First-principles data

Within r²SCAN, BaPdBi2 (No. 63) is found to have a signed spin polarisation of the current (majority +, minority −) of 0.0 %, a smallest principal value of the plasma frequency tensor of 2.14 eV, a free-carrier plasma frequency along the direction where it is highest of 4.20 eV, a ρ × λ of 30.4 10⁻¹⁶ Ω m², a ρ × λ (best axis) of 19.5 10⁻¹⁶ Ω m² and a resistivity times electron mean free path along the axis where the product is largest of 69.1 10⁻¹⁶ Ω m².
Within r2SCAN+rVV10, BaAcTe4 (P4mm) is found to have a signed spin polarisation of the current (majority +, minority −) of 0.0 %, an rms electron velocity at the Fermi level of 6.67 10⁵ m/s, a smallest principal value of the plasma frequency tensor of 1.29 eV, a ρ × λ of 25.2 10⁻¹⁶ Ω m², a ρ × λ (best axis) of 18.2 10⁻¹⁶ Ω m² and a resistivity times electron mean free path along the axis where the product is largest of 105.8 10⁻¹⁶ Ω m².
Y10C4I11 (No. 12) was studied in r2SCAN+rVV10, where its signed spin polarisation of the current (majority +, minority −) equals 0.0 %, its rms electron velocity at the Fermi level equals 3.15 10⁵ m/s, its smallest principal value of the plasma frequency tensor equals 0.46 eV, its ρ × λ equals 68.5 10⁻¹⁶ Ω m², its ρ × λ (best axis) equals 25.7 10⁻¹⁶ Ω m² and its resistivity times electron mean free path along the axis where the product is largest equals 473.8 10⁻¹⁶ Ω m².
In2MoS2 (No. 156) was studied in r2SCAN+rVV10, where its signed spin polarisation of the current (majority +, minority −) equals 0.0 %, its rms electron velocity at the Fermi level equals 11.31 10⁵ m/s, its smallest principal value of the plasma frequency tensor equals 0.36 eV, its ρ × λ equals 19.6 10⁻¹⁶ Ω m², its ρ × λ (best axis) equals 13.1 10⁻¹⁶ Ω m² and its free-carrier plasma frequency along the direction where it is highest equals 6.90 eV.
CsZr3Bi3Te (No. 166) was studied in r²SCAN, where its signed spin polarisation of the current (majority +, minority −) equals 0.0 %, its smallest principal value of the plasma frequency tensor equals 0.23 eV, its free-carrier plasma frequency along the direction where it is highest equals 2.30 eV, its ρ × λ equals 51.4 10⁻¹⁶ Ω m², its ρ × λ (best axis) equals 34.6 10⁻¹⁶ Ω m² and its rms electron velocity at the Fermi level equals 3.24 10⁵ m/s.
Within r²SCAN, KAg3O4 (No. 223) is found to have a signed spin polarisation of the current (majority +, minority −) of 0.0 %, a smallest principal value of the plasma frequency tensor of 2.81 eV, a free-carrier plasma frequency along the direction where it is highest of 2.81 eV, a ρ × λ of 21.3 10⁻¹⁶ Ω m², a ρ × λ (best axis) of 21.3 10⁻¹⁶ Ω m² and a resistivity times electron mean free path along the axis where the product is largest of 21.3 10⁻¹⁶ Ω m².
TaNbB4 (No. 191) was studied in r²SCAN, where its signed spin polarisation of the current (majority +, minority −) equals 0.0 %, its smallest principal value of the plasma frequency tensor equals 8.62 eV, its free-carrier plasma frequency along the direction where it is highest equals 8.96 eV, its ρ × λ equals 6.2 10⁻¹⁶ Ω m², its ρ × λ (best axis) equals 5.9 10⁻¹⁶ Ω m² and its resistivity times electron mean free path along the axis where the product is largest equals 6.4 10⁻¹⁶ Ω m².
Pd3HgTl2 (No. 191) was studied in r²SCAN, where its signed spin polarisation of the current (majority +, minority −) equals 0.0 %.
Within r²SCAN, Tc4RuB2 (C2/c) is found to have a signed spin polarisation of the current (majority +, minority −) of 0.0 %, a smallest principal value of the plasma frequency tensor of 2.58 eV, a free-carrier plasma frequency along the direction where it is highest of 3.50 eV, a ρ × λ of 13.4 10⁻¹⁶ Ω m², a ρ × λ (best axis) of 10.4 10⁻¹⁶ Ω m² and a resistivity times electron mean free path along the axis where the product is largest of 18.5 10⁻¹⁶ Ω m².
Within GGA-PBE, Th2Pd2Se (No. 139) is found to have a signed spin polarisation of the current (majority +, minority −) of 0.0 % and a ħω_p,max − ħω_p,min of 3.35 eV.
Within r²SCAN, ThPdIn (No. 189) is found to have a signed spin polarisation of the current (majority +, minority −) of 0.0 %, a smallest principal value of the plasma frequency tensor of 2.34 eV, a free-carrier plasma frequency along the direction where it is highest of 3.46 eV, a ρ × λ of 26.0 10⁻¹⁶ Ω m², a ρ × λ (best axis) of 16.8 10⁻¹⁶ Ω m² and a resistivity times electron mean free path along the axis where the product is largest of 35.9 10⁻¹⁶ Ω m².
Within r²SCAN, Ti2CoGa8 (No. 123) is found to have a signed spin polarisation of the current (majority +, minority −) of 0.0 %, a smallest principal value of the plasma frequency tensor of 2.85 eV, a free-carrier plasma frequency along the direction where it is highest of 5.17 eV, a ρ × λ of 14.8 10⁻¹⁶ Ω m², a ρλ product along the best axis of 11.6 10⁻¹⁶ Ω m² and a resistivity times electron mean free path along the axis where the product is largest of 33.2 10⁻¹⁶ Ω m².
Within r²SCAN, Sc2InZrN2 (P63/mmc) is found to have a signed spin polarisation of the current (majority +, minority −) of 0.0 %, a free-carrier plasma frequency along the direction where it is highest of 4.40 eV, a ρ × λ of 22.2 10⁻¹⁶ Ω m², a ρ × λ (best axis) of 16.4 10⁻¹⁶ Ω m² and an rms electron velocity at the Fermi level of 5.99 10⁵ m/s.
CoSi (P-62m) was studied in r²SCAN, where its signed spin polarisation of the current (majority +, minority −) equals 0.0 %.
Within r2SCAN+rVV10, CsAu3Cd4 (No. 123) is found to have a signed spin polarisation of the current (majority +, minority −) of 0.0 %, an rms electron velocity at the Fermi level of 7.52 10⁵ m/s, a smallest principal value of the plasma frequency tensor of 4.26 eV, a ρ × λ of 18.8 10⁻¹⁶ Ω m², a ρ × λ (best axis) of 17.1 10⁻¹⁶ Ω m² and a resistivity times electron mean free path along the axis where the product is largest of 23.4 10⁻¹⁶ Ω m².
Within r2SCAN+rVV10, ThRhGa (No. 189) is found to have a signed spin polarisation of the current (majority +, minority −) of 0.0 %, an rms electron velocity at the Fermi level of 3.87 10⁵ m/s, a smallest principal value of the plasma frequency tensor of 2.96 eV, a ρ × λ of 18.1 10⁻¹⁶ Ω m², a ρ × λ (best axis) of 13.3 10⁻¹⁶ Ω m² and a resistivity times electron mean free path along the axis where the product is largest of 22.1 10⁻¹⁶ Ω m².
NiPd2Te6 (No. 162) was studied in r2SCAN+rVV10, where its signed spin polarisation of the current (majority +, minority −) equals 0.0 %, its rms electron velocity at the Fermi level equals 5.89 10⁵ m/s, its smallest principal value of the plasma frequency tensor equals 4.16 eV, its ρ × λ equals 17.7 10⁻¹⁶ Ω m², its ρ × λ (best axis) equals 17.6 10⁻¹⁶ Ω m² and its resistivity times electron mean free path along the axis where the product is largest equals 17.8 10⁻¹⁶ Ω m².
Within r2SCAN+rVV10, SrInN (P4/nmm) is found to have a signed spin polarisation of the current (majority +, minority −) of 0.0 %, an rms electron velocity at the Fermi level of 8.58 10⁵ m/s, a smallest principal value of the plasma frequency tensor of 1.57 eV, a ρ × λ of 29.3 10⁻¹⁶ Ω m², a ρ × λ (best axis) of 21.0 10⁻¹⁶ Ω m² and a resistivity times electron mean free path along the axis where the product is largest of 140.6 10⁻¹⁶ Ω m².
PdSeBr (No. 131) was studied in r2SCAN+rVV10, where its signed spin polarisation of the current (majority +, minority −) equals 0.0 %, its rms electron velocity at the Fermi level equals 8.11 10⁵ m/s, its smallest principal value of the plasma frequency tensor equals 1.26 eV, its ρ × λ equals 22.3 10⁻¹⁶ Ω m², its ρ × λ (best axis) equals 8.4 10⁻¹⁶ Ω m² and its resistivity times electron mean free path along the axis where the product is largest equals 132.1 10⁻¹⁶ Ω m².
La2C2I (P3121) was studied in r²SCAN, where its signed spin polarisation of the current (majority +, minority −) equals 0.0 %, its smallest principal value of the plasma frequency tensor equals 0.11 eV, its free-carrier plasma frequency along the direction where it is highest equals 4.26 eV, its ρ × λ equals 22.5 10⁻¹⁶ Ω m², its ρ × λ (best axis) equals 15.0 10⁻¹⁶ Ω m² and its rms electron velocity at the Fermi level equals 5.22 10⁵ m/s.
Zr2CTe2 (No. 166) was studied in r2SCAN+rVV10, where its signed spin polarisation of the current (majority +, minority −) equals 0.0 %, its rms electron velocity at the Fermi level equals 4.17 10⁵ m/s, its smallest principal value of the plasma frequency tensor equals 1.27 eV, its ρ × λ equals 17.8 10⁻¹⁶ Ω m², its ρ × λ (best axis) equals 12.7 10⁻¹⁶ Ω m² and its resistivity times electron mean free path along the axis where the product is largest equals 89.0 10⁻¹⁶ Ω m².
KCu6S2 (No. 139) was studied in r2SCAN+rVV10, where its signed spin polarisation of the current (majority +, minority −) equals 0.0 %, its rms electron velocity at the Fermi level equals 6.16 10⁵ m/s, its smallest principal value of the plasma frequency tensor equals 0.89 eV, its ρ × λ equals 33.3 10⁻¹⁶ Ω m², its ρ × λ (best axis) equals 23.1 10⁻¹⁶ Ω m² and its resistivity times electron mean free path along the axis where the product is largest equals 294.4 10⁻¹⁶ Ω m².
Ni2BeSi2 (No. 164) was studied in r²SCAN, where its signed spin polarisation of the current (majority +, minority −) equals 0.0 %.
Within r²SCAN, CsCu4P2 (No. 166) is found to have a signed spin polarisation of the current (majority +, minority −) of 0.0 %, a smallest principal value of the plasma frequency tensor of 0.31 eV, a free-carrier plasma frequency along the direction where it is highest of 4.75 eV, a ρ × λ of 23.1 10⁻¹⁶ Ω m², a ρ × λ (best axis) of 15.5 10⁻¹⁶ Ω m² and an rms electron velocity at the Fermi level of 6.68 10⁵ m/s.